Simulation summary

1. Ta8Re [I4/mmm]: DFT (r2SCAN) minimum optical phonon frequency ω_min at the Γ point (imaginary modes negative) 84.99 cm-1
2. C46H26Br6N8O12 [P-1], at 1.5 GPa: SevenNet-l3i5+D3(BJ) (machine-learned potential) minimum optical phonon frequency ω_min at the Γ point (imaginary modes negative) 12.41 cm-1
3. LiLa2RuO6 [No. 12]: SevenNet-l3i5 (machine-learned potential) minimum optical phonon frequency ω_min at the Γ point (imaginary modes negative) 71.03 cm-1
4. ZnPbTe2 [No. 123]: optB88-vdW minimum optical phonon frequency ω_min at the Γ point (imaginary modes negative) -81.71 cm-1
5. nickeline (NiAs) [P63/mmc], +2.25% biaxial strain in the (0001) plane, other dimensions held: DFT-PBEsol minimum optical phonon frequency ω_min at the Γ point (imaginary modes negative) 96.44 cm-1
6. K2CrCl2Br2 [No. 139]: PET-OMat-S (machine-learned potential) minimum optical phonon frequency ω_min at the Γ point (imaginary modes negative) 55.46 cm-1
7. Pb3Nb2TiO9 [P-3m1]: MACE-MPA-0 (machine-learned potential) minimum optical phonon frequency ω_min at the Γ point (imaginary modes negative) -53.99 cm-1
8. CoPd2AuIn2 [No. 115]: MACE-MPA-0 (machine-learned potential) minimum optical phonon frequency ω_min at the Γ point (imaginary modes negative) 39.29 cm-1
9. CaLaPTe [R3m]: SG4 minimum optical phonon frequency ω_min at the Γ point (imaginary modes negative) 97.45 cm-1
10. MgNi2TaO6 [R3]: CHGNet 0.3.0 (machine-learned potential) minimum optical phonon frequency ω_min at the Γ point (imaginary modes negative) 105.3 cm-1
11. MoFe2Pt3 [No. 123]: MACE-MPA-0 (machine-learned potential) minimum optical phonon frequency ω_min at the Γ point (imaginary modes negative) 64.96 cm-1
12. TiSb2O6F2 [No. 164]: SevenNet-0+D3(BJ) (machine-learned potential) (remark: doubtful: it relaxed to a cell whose proportions differ from the given one's by over 8%) minimum optical phonon frequency ω_min at the Γ point (imaginary modes negative) -93.76 cm-1
13. MnIr2Zn [No. 123]: DFT-PBEsol (remark: not the ground state) minimum optical phonon frequency ω_min at the Γ point (imaginary modes negative) 103.2 cm-1
14. C2Cl4N3P [No. 63], at 4 GPa: rVV10 minimum optical phonon frequency ω_min at the Γ point (imaginary modes negative) 45.66 cm-1
15. CsSnH [No. 11]: PET-OMat-S (machine-learned potential) minimum optical phonon frequency ω_min at the Γ point (imaginary modes negative) 47.08 cm-1
16. Sr2UZnO6 [No. 225]: PET-OMat-S (machine-learned potential) minimum optical phonon frequency ω_min at the Γ point (imaginary modes negative) -167.7 cm-1
17. Pt2CuZn [No. 47]: DFT-PBEsol minimum optical phonon frequency ω_min at the Γ point (imaginary modes negative) 83.62 cm-1
18. ZrTiN2H2 [No. 99]: MACE-MPA-0 (machine-learned potential) minimum optical phonon frequency ω_min at the Γ point (imaginary modes negative) 160.7 cm-1
19. CS2 [No. 64], at 2 GPa: PET-OMAD-S+D3(BJ) (machine-learned potential) (remark: doubtful: it relaxed to a cell whose proportions differ from the given one's by over 8%) minimum optical phonon frequency ω_min at the Γ point (imaginary modes negative) 57.99 cm-1
20. HfZrCo2Pt2Zn2 [No. 115]: SevenNet-l3i5 (machine-learned potential) minimum optical phonon frequency ω_min at the Γ point (imaginary modes negative) 26.88 cm-1
21. V4CrMo [No. 65]: PET-OMat-S (machine-learned potential) minimum optical phonon frequency ω_min at the Γ point (imaginary modes negative) 152.6 cm-1
22. Ti2Nb4Ni9 [P-1]: MACE-MPA-0 (machine-learned potential) minimum optical phonon frequency ω_min at the Γ point (imaginary modes negative) 86.22 cm-1
23. VRu7 [No. 187]: DFT-PBEsol minimum optical phonon frequency ω_min at the Γ point (imaginary modes negative) 129.5 cm-1
24. NbWMo4 [No. 65]: HISS minimum optical phonon frequency ω_min at the Γ point (imaginary modes negative) 168.8 cm-1
25. MgCu5 [No. 189]: MACE-MPA-0 (machine-learned potential) minimum optical phonon frequency ω_min at the Γ point (imaginary modes negative) 107.5 cm-1
26. UPt2Al3 [No. 191]: hybrid DFT (HSE06) (remark: not the ground state; doubtful) minimum optical phonon frequency ω_min at the Γ point (imaginary modes negative) 74.65 cm-1
27. Y2Ag2HfZrS8 [No. 12]: MACE-MPA-0 (machine-learned potential) minimum optical phonon frequency ω_min at the Γ point (imaginary modes negative) 40.84 cm-1
28. In2AlPAs2 [No. 44]: DFT-PBEsol minimum optical phonon frequency ω_min at the Γ point (imaginary modes negative) 49.99 cm-1
29. Cr8N [No. 136]: DFT-PBEsol minimum optical phonon frequency ω_min at the Γ point (imaginary modes negative) 125.3 cm-1
30. ZnSiBiSb [No. 24]: DFT (r2SCAN) minimum optical phonon frequency ω_min at the Γ point (imaginary modes negative) 45.89 cm-1
31. Hg2CdSeTe2 [No. 156]: Stillinger-Weber (force field) minimum optical phonon frequency ω_min at the Γ point (imaginary modes negative) 34.35 cm-1
32. C5H5BrClN [No. 29]: rVV10 minimum optical phonon frequency ω_min at the Γ point (imaginary modes negative) 19.81 cm-1